First-principles data

Ag3Au2Pd5Sn2 (Cm) / DFT (r2SCAN) / near-Fermi-level density of states (DOS, window half-width ≈ 0.4 eV): 0.335 states/eV per atom
Al9MoTiW (Fmm2), neutral Al-site vacancy (next to 8 Al, 2 Mo and 2 Ti), 36-atom supercell / DFT (PBEsol) / near-Fermi-level density of states (DOS, window half-width ≈ 0.4 eV): 0.293 states/eV per atom
Fe4GaGe3 (R3), substitutional As on the Ge site, on 1 of 12 sublattice sites / DFT (r2SCAN) / near-Fermi-level density of states (DOS, window half-width ≈ 0.4 eV): 0.564 states/eV per atom / DOS spin polarization near EF: -37.17 % / net spin magnetisation per cell: 31.28 Bohr magnetons / largest atomic spin magnetic moment: 2.351 Bohr magnetons
CuMg11Y (C2/m), substitutional Li on the Mg site (next to 1 Cu, 9 Mg and 2 Y), Li doping level: 4.55% / DFT (PBEsol) / near-Fermi-level density of states (DOS, window half-width ≈ 0.4 eV): 0.459 states/eV per atom
GaIrO4 (I41md), substitutional C on the O site (next to 2 Ga and 1 Ir), C doping level: 3.12% / DFT (r2SCAN) / near-Fermi-level density of states (DOS, window half-width ≈ 0.4 eV): 0.349 states/eV per atom
HfRh6Sb (P4/mmm), neutral Sb-site vacancy, 32-atom supercell / DFT (LDA) / near-Fermi-level density of states (DOS, window half-width ≈ 0.4 eV): 0.898 states/eV per atom
GeNiPd (P4/nmm), substitutional Au on the Pd site, Au doping level: 12.5% / hybrid DFT (HSE06) / near-Fermi-level density of states (DOS, window half-width ≈ 0.4 eV): 0.228 states/eV per atom
CdI2-type titanium ditelluride, substitutional Ir on the Ti site, on 1 of 9 sublattice sites / vdW-DF3-opt2 / near-Fermi-level density of states (DOS, window half-width ≈ 0.4 eV): 0.474 states/eV per atom
Au3In2Pd (C2/m), substitutional Cd on the Au site (next to 8 Au, 3 In and 1 Pd), on 1 of 18 sublattice sites / DFT (PBEsol) / near-Fermi-level density of states (DOS, window half-width ≈ 0.4 eV): 0.315 states/eV per atom
Al6Co2Cu3Ni (P1) / DFT (PBEsol) / near-Fermi-level density of states (DOS, window half-width ≈ 0.4 eV): 0.369 states/eV per atom / largest atomic spin magnetic moment: 0.000 Bohr magnetons / DOS spin polarization near EF: -0.61 %
Mo3Se3Te5Ti (P1) / DFT (r2SCAN) / near-Fermi-level density of states (DOS, window half-width ≈ 0.4 eV): 0.420 states/eV per atom
AlNb3V8 (P3m1), substitutional W on the vanadium site (site 2 of 4), on 1 of 24 sublattice sites / DFT (r2SCAN) / near-Fermi-level density of states (DOS, window half-width ≈ 0.4 eV): 1.067 states/eV per atom